Crystal & Space group & Case & Theory & Remark & Result \\
\hline
AlN(0001) slab with a mixed top termination of 75% Al–NH₂ and 25% Al–NH₃ & - & F atom (no bond to the surface; accepting 2 H bonds from N) of reacted ClF3 (split into ClF2 (with no bond to the surface) and F (on H)), adsorbed at an areal density of 1.00/nm² & HSE06 ΔSCF on r2SCAN+rVV10 geometries & its lab check passed, but had no case like this; the slab has an unscreened polarization field; the slab's own field lowers the top's lines by roughly 0.55 eV against the substrate's; other products may be lower & binding energy Eb of the fluorine 1s level with respect to the vacuum level of the surface without adsorbates (calibrated to one measured line) 686.61 eV \\
am-InGaZnO₄ & - & O atom (neighbours Ga at 1.83 Å (which has 4 O), In at 2.18 Å (6 O), In at 2.21 Å (6 O); 3.71 Å from the defect) at an O vacancy with one H 2.3 Å away (charge -1; as H on metal; the missing O was bonded to 1 In and 2 Ga; the metals nearest to the vacant site are Ga at 1.5 Å, Zn at 1.6 Å, Zn at 2.3 Å, Ga at 2.5 Å and Ga at 3.0 Å) & HSE06 ΔSCF on r2SCAN geometries & not checked against measurements; a learned potential made the glass; metals trap two of the electrons, and in HSE06 such forms are almost never as stable as charge +1; without the cell's charged background, about 0.2 eV higher per unit of positive charge & XPS chemical shift ΔEb of the O 1s level relative to its mean in the defect-free film -0.09 eV \\
reaction AlH(EtCp)* → Al(EtCp)* + H* on Al-terminated NiAl(100) & - & - & rev-vdW-DF2 & this method puts whole depositions too far uphill; an adsorbate's ring lies on the surface, and has nearly left its metal & surface reaction energy ΔE, each adsorbate in its own cell 0.03 eV \\
OH-terminated α-cristobalite SiO₂(101) with 4.9 single Si-OH groups per nm² & - & band of the bend of OH bonded to Si (mixed with the Si-O stretch of OH bonded to Si; motion of the slab's own bonds; the higher in wavenumber of 2 such; 3 modes per cell) at the reacting site before the step O-SiMe3* + Si2Cl6 → O-Si(SiCl3)Cl2* + SiMe3Cl (earlier: SiMe3(NMe2) binds at O-H and loses NMe2 as HNMe2; SiCl3 = trichlorosilyl), 1.6 nm² per periodic cell & rev-vdW-DF2 & not checked against measurements & IR band intensity per simulation cell (electric field along the surface normal) 26 km/mol \\
R3m InGaZnO₄ with 11.1% of the Zn atoms replaced by V (1.4×10²¹ cm⁻³) & - & crystal with separate Ga and Zn layers, neutral dopants in a periodic supercell, undoped r2SCAN lattice parameters, without SOC & HSE06 on r2SCAN geometries & this method missed its lab check & calculated change in Eg with doping (host-like valence edge to host-like conduction edge) 0.028 eV \\
gaseous ZrCl2(OMe)2 & - & name: dichlorodimethoxozirconium & binary-encounter-Bethe (BEB) theory on G0W0 levels//ωB97X-D3(BJ) & not checked against measurements & total electron-impact ionization cross section Q_ion(12 eV) 0.330 Å²; total electron-impact ionization cross section Q_ion(15 eV) 2.81 Å²; total electron-impact ionization cross section Q_ion(20 eV) 7.38 Å²; total electron-impact ionization cross section Q_ion(30 eV) 13.8 Å²; total electron-impact ionization cross section Q_ion(50 eV) 19.3 Å²; total electron-impact ionization cross section Q_ion(70 eV) 20.6 Å² \\
clean Si(111)-2x2, adatom model & - & reaction Al(CH3)3(g) → Al(CH3)2* + CH3* (dissociative adsorption; Al(CH3)2 goes to the Si rest atom and CH3 to the Si adatom) at an adatom and the nearest rest atom (bare Si and bare Si), in-plane supercell area 1.54 nm² & r2SCAN+rVV10 & not checked against measurements & E_ads before reaction (negative = bound) -1.15 eV; reaction energy ΔE, separated reactants → product -2.32 eV \\
amorphous In-Ga-Zn-O (In:Ga:Zn = 2:3:1) & - & Ga atom (bonded to 4 O; 1.97 Å from the defect) at an O vacancy (charge +2; the missing O was bonded to 1 In and 2 Ga; nearest metals Ga at 2.0 Å, In at 2.0 Å, Ga at 3.0 Å, Ga at 3.1 Å and Ga at 3.5 Å) & LAK on r2SCAN geometries & such values missed their lab check; a learned potential made the glass & ⁷¹Ga quadrupolar coupling constant C_Q 20.2 MHz \\
amorphous indium-zinc oxide (1:3 In:Zn) & - & O atom (neighbours Zn at 1.94 Å (which has 4 O), Zn at 1.96 Å (4 O), Zn at 2.01 Å (4 O), Zn at 2.01 Å (3 O); 2.4 Å from the defect) at an O vacancy (charge 0; the missing O was bonded to 2 In and 1 Zn; nearest metals Zn at 1.2 Å, In at 1.9 Å, In at 2.1 Å, Zn at 3.2 Å and Zn at 3.4 Å) & r2SCAN & such values missed their lab check; a learned potential made the glass & nuclear quadrupole coupling constant C_Q of ¹⁷O -1.27 MHz; asymmetry parameter of the nuclear quadrupole interaction 0.81 \\
a single Ti adatom at a B step (with a triangular microfacet) of Mg(0001) & - & - & r2SCAN+rVV10 & this method missed its lab check on metal adatoms; one such structure, met by chance & atomic adsorption energy with respect to the isolated atom, once incorporated into or reconstructing the surface -3.187 eV \\
loss of one F atom from adsorbed MoF₅ to the Mo(110) surface, leaving MoF₄* and F*, at a silicon precoverage of 10.7 atoms per nm² & - & slab cell with a surface area of 1.12 nm² & RPBE//rev-vdW-DF2 & a ligand has nearly left the adsorbed molecule; the top lies below the separated reactants or products & intrinsic activation energy of the surface step, from the adsorbed reactant -0.02 eV \\
MgO & Fm-3m & Ti on Mg's site next to a vacancy of O, charge 0, spin 1, about C4v symmetry, nucleus: O with 5 Mg at 2.08 to 2.10 Å and 1 Ti at 2.27 Å, 2.27 Å from the atom with the most spin & r2SCAN on HSE06 geometries & in a test radical the isotropic part was over 25% off the all-electron value & ¹⁷O isotropic hyperfine coupling constant -2.31 MHz; electron–nuclear dipolar coupling constant T for ¹⁷O (A∥ = A_iso + 2T) 0.49 MHz \\
amorphous In-Ga-Zn-O (In:Ga:Zn = 3:1:2) & - & In atom (bonded to 6 O; 3.62 Å from the defect) (the lower in coupling of 2 such) at interstitial H (charge -1; as H on metal; nearest metals Ga at 1.7 Å, In at 1.9 Å, In at 2.3 Å, Zn at 3.2 Å and Ga at 3.5 Å) & LAK on r2SCAN geometries & such values missed their lab check, which had only other elements; a learned potential made the glass; usually not the lowest form at this charge & ¹¹⁵In nuclear quadrupole coupling constant (C_Q) -286 MHz \\
monoclinic HfO2 & P21/c & Ba on Hf's site next to interstitial Cu, charge +1, spin 1, about C1 symmetry, nucleus: Cu with 4 O at 1.90 to 1.93 Å and 2 Hf at 2.55 to 2.56 Å, part of the defect and with the most spin & r2SCAN on HSE06 geometries & - & spin-up minus spin-down electron count in the atom's Voronoi cell 0.563 electrons \\
wurtzite ZnO & P6₃mc, #186 & nearest-neighbor Znᵢ–N_O pair, charge-state-specific ground-state geometry & HSE06 & not checked against measurements & trap level Et − Ev (2+/1+) 0.16 eV; pressure dependence of the (+2/+1) level above EV, d(ET − EV)/dP -22 meV/GPa; shift per unit pressure of the (+2/+1) trap depth measured from the conduction band edge, EC − ET 38 meV/GPa \\
4H-SiC(000-1), with one H on each top C atom, after replacing 3.1 H per nm² by Br & - & 0.98 nm² cell & r2SCAN+rVV10 & from a provisional projection; on the hexagonally stacked one of this polytype's two terraces & arithmetic mean of the Br-C ICOHP over added Br atoms bonded to 1 C -5.77 eV; ⟨ICOBI⟩(Br–C), added Br, CN_C = 1 0.91 \\